## trigonal molybdenum rhenium gallium carbide MoReGaC (space group P-3m1, no. 164)
rMGGAC results
density of states within about 0.2 eV of the Fermi level: 0.874 states/eV per atom

## In3PAs2 (space group Imm2), -1.6% biaxial strain in the (001) plane
DFT-PBEsol results
energy relative to the unstrained cell: 3.540 meV/atom
mean in-plane stress, positive in tension: -1.312 GPa

## tetragonal strontium chromium oxide SrCrO<sub>2</sub> (space group P4/mmm, no. 123), biaxial ε<sub>∥</sub> = -1%, (100) plane
DFT-PBEsol results
volume: 12.8 Å³ per atom

## rhombohedral RaSiCl<sub>6</sub> (space group R-3, no. 148)
MS1 results
formation energy: -1.62 eV per atom

## tetragonal intermetallic Ta<sub>2</sub>Au<sub>3</sub> (space group I4/mmm, no. 139), +1% strain applied along the [100] axis
vdW-DF3-opt1 results
density of states within about 0.2 eV of the Fermi level: 0.612 states/eV per atom

## tetragonal platinum copper phosphide Pt<sub>5</sub>CuP (space group P4/mmm, no. 123)
DFT-PBEsol results
lowest optical phonon at the zone centre (negative if imaginary): 59.04 cm⁻¹

## tetragonal intermetallic TiNi<sub>6</sub>Bi (space group P4/mmm, no. 123)
DFT-PBEsol results
remark: without LO-TO splitting
highest zone-center phonon frequency: 287 cm⁻¹

## orthorhombic Be<sub>2</sub>Zn<sub>2</sub>STe<sub>3</sub> (space group Pmm2, no. 25), under 2 GPa
DFT-HSE06 results
longest distance from Te to its first shell of neighbours: 2.585 Å
change in volume: -3.068 %

## triclinic CaAg<sub>2</sub>PbSSe<sub>3</sub> (space group P1, no. 1), under 1.5 GPa
DFT-PBEsol results
lattice constant a: 5.844 Å
lattice constant b: 6.157 Å
lattice constant c: 6.155 Å
density: 6.471 g/cm³
mean distance to the nearest neighbour: 2.570 Å
shortest distance from Se to its first shell of neighbours: 2.530 Å

## Cs3RbK2P2 (space group P3m1)
DFT-r2SCAN results
volume: 41.2 Å³ per atom

## Mg3Pt3Zn2 (space group Immm), +1.5% biaxial strain in the (001) plane
DFT-r2SCAN results
density of states within about 0.2 eV of the Fermi level: 0.246 states/eV per atom
energy relative to the unstrained cell: 3.364 meV/atom
mean in-plane stress, positive in tension: 2.214 GPa

## orthorhombic AgAlO<sub>2</sub> (silver aluminate) (space group Pna2<sub>1</sub>, no. 33), biaxial ε<sub>∥</sub> = -0.5%, (001) plane
GLLB-SC results
calculated smallest direct gap: 2.591 eV

## Ta2Cr2AlC3 (space group P63/mmc), +1% biaxial strain in the (0001) plane
DFT (LDA) results
density of states within about 0.4 eV of the Fermi level: 0.564 states/eV per atom
spin polarisation near the Fermi level: 5.50 %
largest spin moment on one atom: 0.526 μB

## triclinic C<sub>12</sub>H<sub>4</sub>I<sub>4</sub>O<sub>2</sub>S<sub>4</sub> (space group P-1, no. 2), biaxial ε<sub>∥</sub> = +1%, (100) plane
rVV10 results
energy relative to the unstrained cell: 0.308 meV/atom
mean in-plane stress, positive in tension: 0.291 GPa

## rhombohedral CaZnCdSeO<sub>6</sub> (space group R3, no. 146)
DFT-r2SCAN results
mean electron effective mass: 0.32 electron masses

## CrPTe3 (space group C2/m)
rev-vdW-DF2 results
volume: 27.0 Å³ per atom

## orthorhombic Si<sub>4</sub>H<sub>11</sub>NO<sub>2</sub>Te (space group Pmn2<sub>1</sub>, no. 31)
PBE0-1/3+SOC results
calculated band gap: 5.50 eV

## tetragonal LaSiBi<sub>2</sub> (space group P4/mmm, no. 123), at the lattice parameters of LaGeBi<sub>2</sub>
MS-PBEl results
remark: doubtful
density of states within about 0.2 eV of the Fermi level: 0.628 states/eV per atom
mean Fermi velocity: 6.891 10⁵ m/s

## monoclinic rhodium manganese nickel selenide RhMnNi<sub>2</sub>Se<sub>8</sub> (space group C2/m, no. 12), under 2 GPa
DFT-r2SCAN results
remark: not the ground state
net magnetic moment: 0.24 μB per atom

## tetragonal intermetallic Nb<sub>5</sub>Ru (space group P4/mmm, no. 123), biaxial ε<sub>∥</sub> = +1%, (001) plane
SCAN+rVV10 results
density of states within about 0.2 eV of the Fermi level: 0.738 states/eV per atom

## AlIn2GaP3Sb (space group Pm), -0.8% biaxial strain in the (001) plane
DFT-HSE06 results
lattice constant a: 7.101 Å
lattice constant b: 4.106 Å
lattice constant c: 7.198 Å
density: 4.535 g/cm³
mean distance to the nearest neighbour: 2.437 Å
shortest distance from P to its first shell of neighbours: 2.350 Å

## HfCd (space group P4/nmm)
DFT-HSE06 results
remark: doubtful: it includes the strain energy of another functional's geometry
formation energy: -0.09 eV per atom

## V2MoO8 (space group Cmm2), -1.5% uniaxial strain along [100]
PET-MAD-S 1.6 (machine-learned potential) results
energy relative to the unstrained cell: 1.626 meV/atom
uniaxial stress, positive in tension: -2.553 GPa

## tetragonal magnesium rhodium cobalt carbide MgRhCo<sub>2</sub>C (space group P4/mmm, no. 123), biaxial ε<sub>∥</sub> = +2.25%, (001) plane
DFT (LDA) results
remark: doubtful: the smearing may have much effect on the result
density of states within about 0.2 eV of the Fermi level: 0.894 states/eV per atom
spin polarisation near the Fermi level: -30.72 %
largest spin moment on one atom: 0.369 μB
magnetocrystalline anisotropy (positive for an easy axis): -0.015 meV/atom
magnetocrystalline anisotropy per volume (positive for an easy axis): -0.206 MJ/m³
orbital moment of the most magnetic element: 0.004 μB